When the (001) facet of Ir₅Rh₄ in #71 (11.4 Å thick) is calculated with rev-vdW-DF2, the vacuum work function is 5.80 eV.

When MgAs₂ in #33 is calculated with PBEsol, the formation enthalpy is -0.24 eV/atom.

We ran HSE06 on the (100) facet of ordered InGaS₁.₅Se₁.₅ in #5 (19.0 Å thick) and found that its ionization energy is 6.30 eV.

We ran PBEsol on Li2HgSiSe4 in Pmn21 (remark: doubtful) and found that its orientationally averaged effective hole mass (harmonic average) is 0.732 m_0.

When neutral niobium on the ruthenium site (NbRu) in Nb₆RuIn in #200 (supercell of 32 atoms) is calculated with r2SCAN, the average outward breathing displacement of the defect's nearest neighbours is 0.039 Å and the maximum host-atom displacement is 0.041 Å.

When the (100) surface of Pd2Te2SeS in P21 (6.1 Å film) is calculated with HSE06, the theoretical E_gap is 0.93 eV.

When the (100) facet of PtCu₃ in #139 (3.7 Å thick) is calculated with MVS, the DOS near E_F (about ±0.2 eV) is 0.408 states/eV per atom.

When Ta₅Fe in #123 is calculated with EAM (force field), the lowest q = 0 optical phonon frequency ν_opt (minus sign if imaginary) is 66.30 cm-1.

We ran GAM on MgCdTe2 in C2/m (remark: doubtful: the average over energy may be far from the value at the Fermi level itself, and can even change the other way) and found that its DOS near E_F (about ±0.4 eV) is 0.348 states/eV per atom.

We ran r2SCAN on the (11-20) surface of RbGeO6I in P312 (7.6 Å film) and found that its EA is 5.26 eV.

We ran HSE06 on an arsenic-for-phosphorus substitution (AsP) in CaTiP₂O₈ in #12 (1/6 substitution) and found that its cell parameter a is 8.064 Å, its unit-cell edge length b is 5.256 Å, its unit-cell edge length c is 7.065 Å, its mean distance between the dopant and its 4 nearest neighbours is 1.679 Å and its relative variation of the volume per atom is 1.174 %.

When a neutral vacant aluminum site (VAl) (site 4 of 9) in Pt₅NiAl₉ in #156 (45-atom supercell, referenced to the pure elements) is calculated with PET-OMAD-S (machine-learned potential), the formation energy is 2.21 eV.

We ran r2SCAN on Cd₃SnPb₂As₃Sb₃ in #8 and found that its mean atomic volume is 32.5 Å³/atom.

We ran LDA on K₂PbSn₂Se₄ in #12 (remark: doubtful) and found that its orientationally averaged effective hole mass (harmonic average) is 0.300 m_0.

When the (100) surface of Ga4Al2AsSb5 in C2 (19.2 Å film) is calculated with r2SCAN+D3(BJ)-ATM, the ionization energy is 4.87 eV.

When HfZrBi in #62 is calculated with r2SCAN, the cell parameter a is 7.510 Å, the unit-cell edge length b is 3.953 Å and the unit-cell edge length c is 9.501 Å.

We ran r2SCAN on a molybdenum-for-antimony substitution (MoSb) in CdSb₂O₆ in #162 (1/6 substitution) and found that its ΔE_sub is -0.92 eV.

When an yttrium-for-scandium substitution (YSc) in Sc₂RhGa₈ in #65 (1/6 substitution) is calculated with r2SCAN+SOC (remark: doubtful: it includes the strain energy of another functional's geometry), the ΔE_sub is -0.09 eV.

We ran PBEsol+D3(BJ) on the (010) surface of Cd4HgSe2Te3 in R3m (9.0 Å film) and found that its ionization energy is 5.41 eV.

When the (110) facet of LaSc₂Al₃ in #123 (9.8 Å thick) is calculated with mBEEF, the vacuum work function is 3.14 eV.

We ran r2SCAN+SOC on the neutral hydrogen interstitial (Hᵢ) in WPt₁₂ in #204 (supercell of 26 atoms, under tungsten-rich conditions) (remark: doubtful: it includes the strain energy of another functional's geometry) and found that its formation energy is 0.26 eV.

We ran r2SCAN on an antimony-for-silicon substitution (SbSi) in Sc₂Rh₅B₂Si in #127 (1/4 substitution) and found that its cell parameter a is 9.120 Å, its unit-cell edge length c is 3.153 Å, its mean distance between the dopant and its 8 nearest neighbours is 2.678 Å and its relative variation of the volume per atom is 1.867 %.

We ran PBEsol on D019 Ti₃Sn and found that its DOS near E_F (about ±0.4 eV) is 1.210 states/eV per atom.

We ran rev-vdW-DF2 on an aluminum-for-silicon substitution (AlSi) (5-fold site) in Ca₂Pt₄GaSi₃ in #21 (1/9 substitution) and found that its DOS near E_F (about ±0.4 eV) is 0.470 states/eV per atom.